DFT results

At the DFT (r2SCAN) level, an O atom (bonded to 1 In and 2 Ga at 1.90 to 2.16 Å) in amorphous In-Ga-Zn-O (In:Ga:Zn = 2:3:1) (quenched sample no. 6, free of defects) (remark: such values missed their lab check; a learned potential made the glass) shows a ¹⁷O quadrupolar coupling constant C_Q of 3.76 MHz and an asymmetry parameter η of the electric field gradient tensor of 0.47. According to DFT (r2SCAN), an O atom (neighbours In at 2.15 Å (which has 5 O), In at 2.16 Å (5 O), In at 2.16 Å (4 O), In at 2.52 Å (5 O); 2.48 Å from the defect) at an O vacancy holding one H (charge -1; as H on metal; the missing O was bonded to 3 In and 1 Ga; nearest metals In at 1.8 Å, Ga at 1.9 Å, In at 2.4 Å, In at 2.8 Å and In at 3.4 Å) in amorphous In-Ga-Zn-O (In:Ga:Zn = 10:1:1) (remark: such values missed their lab check; a learned potential made the glass; it may ionize in a larger cell; metals trap two of the electrons, and in HSE06 such forms are almost never as stable as charge +1) has a ¹⁷O quadrupolar coupling constant C_Q of 3.24 MHz and an asymmetry parameter η of the electric field gradient tensor of 0.55. At the DFT (r2SCAN) level, an O atom (bonded to 3 In and 1 Zn at 1.99 to 2.20 Å) in amorphous In-Ga-Zn-O (In:Ga:Zn = 5:1:6) (quenched sample no. 6, free of defects) (remark: such values missed their lab check; a learned potential made the glass) shows a ¹⁷O quadrupolar coupling constant C_Q of 3.20 MHz and an asymmetry parameter η of the electric field gradient tensor of 0.36. According to LAK on r2SCAN geometries, an O atom (bonded to 3 Ga; 2.63 Å from the defect) at an O vacancy (charge 0; the missing O was bonded to 3 Ga; nearest metals Ga at 1.4 Å, Ga at 1.7 Å, Ga at 2.0 Å, Ga at 3.3 Å and Ga at 3.7 Å) in amorphous In-Ga-Zn-O (In:Ga:Zn = 1:4:1) (remark: such values missed their lab check; a learned potential made the glass; includes a lasting rearrangement of the glass) has a ¹⁷O quadrupolar coupling constant C_Q of 4.45 MHz. At the LAK on r2SCAN geometries level, an O atom (bonded to 1 In and 3 Zn; 2.97 Å from the defect) at interstitial H (charge -1; as H on metal; nearest metals Zn at 1.7 Å, In at 1.9 Å, In at 2.7 Å, In at 3.1 Å and In at 3.2 Å) in amorphous ternary oxide containing indium and zinc in a mole ratio of 2 to 1 (remark: such values missed their lab check; a learned potential made the glass; usually not the lowest form at this charge; the sign means little, as η is near 1) shows a ¹⁷O quadrupolar coupling constant C_Q of -2.51 MHz. At the LAK on r2SCAN geometries level, an O atom (bonded to 2 In and 1 Ga; 3.01 Å from the defect) at interstitial H (charge +1; as a hydroxyl; nearest metals Ga at 2.4 Å, In at 2.5 Å, In at 2.8 Å, In at 2.9 Å and In at 3.0 Å) in amorphous In-Ga-Zn-O (In:Ga:Zn = 3:2:1) (remark: such values missed their lab check; a learned potential made the glass) shows a ¹⁷O quadrupolar coupling constant C_Q of 4.36 MHz. According to LAK on r2SCAN geometries, an O atom (bonded to 4 Zn; 3.87 Å from the defect) at interstitial H (charge +1; as a hydroxyl; nearest metals Zn at 2.3 Å, Zn at 2.4 Å, In at 2.6 Å, In at 2.8 Å and In at 2.9 Å) in amorphous In-Zn oxide (In:Zn = 1:3) (remark: such values missed their lab check; a learned potential made the glass) has a ¹⁷O quadrupolar coupling constant C_Q of 3.33 MHz. At the DFT (r2SCAN) level, an O atom (bonded to 2 In and 2 Zn; 2.82 Å from the defect) at interstitial H (charge -1; as H on metal; nearest metals Zn at 1.6 Å, In at 1.9 Å, Zn at 2.2 Å, In at 3.2 Å and In at 3.2 Å) in amorphous ternary oxide containing indium and zinc in a mole ratio of 1 to 1 (remark: such values missed their lab check; a learned potential made the glass; usually not the lowest form at this charge) shows a ¹⁷O quadrupolar coupling constant C_Q of 1.78 MHz and an asymmetry parameter η of the electric field gradient tensor of 0.72. According to HSE06 on r2SCAN geometries, an O atom (bonded to 4 Zn; 3.11 Å from the defect) at an O vacancy holding one H (charge +1; as H on metal; the missing O was bonded to 4 Zn; nearest metals Zn at 1.7 Å, Zn at 2.0 Å, Zn at 2.2 Å, Zn at 2.7 Å and Zn at 3.2 Å) in amorphous ternary oxide containing gallium and zinc in a mole ratio of 1 to 2 (remark: such values missed their lab check; a learned potential made the glass) has a ¹⁷O quadrupolar coupling constant C_Q of -2.39 MHz. At the LAK on r2SCAN geometries level, an O atom (bonded to 3 In; to 4 In without the defect; 2.70 Å from the defect) at an O vacancy holding two H (charge +2; as one H on metal and a hydroxyl; the missing O was bonded to 2 In and 1 Zn; nearest metals Zn at 1.9 Å, In at 2.3 Å, In at 2.5 Å, Zn at 2.7 Å and In at 3.4 Å) in amorphous ternary oxide containing indium and zinc in a mole ratio of 5 to 1 (remark: such values missed their lab check; a learned potential made the glass) shows a ¹⁷O quadrupolar coupling constant C_Q of 5.36 MHz. According to DFT (r2SCAN), an O atom (bonded to 1 In, 1 Ga and 2 Zn; to 1 Ga and 3 Zn without the defect; 2.50 Å from the defect) at an O vacancy holding one H (charge -1; as H on metal; the missing O was bonded to 2 In and 2 Zn; nearest metals Zn at 1.8 Å, Zn at 2.0 Å, In at 2.1 Å, In at 2.6 Å and Zn at 3.8 Å) in amorphous InGaZnO4 (remark: such values missed their lab check; a learned potential made the glass; it may ionize in a larger cell; metals trap two of the electrons, and in HSE06 such forms are almost never as stable as charge +1) has a ¹⁷O quadrupolar coupling constant C_Q of -3.29 MHz and an asymmetry parameter η of the electric field gradient tensor of 0.60. At the DFT (r2SCAN) level, an O atom (bonded to 1 In and 2 Ga; 3.25 Å from the defect) at an O vacancy holding one H (charge +1; as H on metal; the missing O was bonded to 3 In and 1 Ga; nearest metals Ga at 1.9 Å, In at 2.1 Å, In at 2.3 Å, In at 2.7 Å and In at 3.6 Å) in amorphous ternary oxide containing indium and gallium in a mole ratio of 1 to 2 (remark: such values missed their lab check; a learned potential made the glass) shows a ¹⁷O quadrupolar coupling constant C_Q of 4.48 MHz and an asymmetry parameter η of the electric field gradient tensor of 0.14.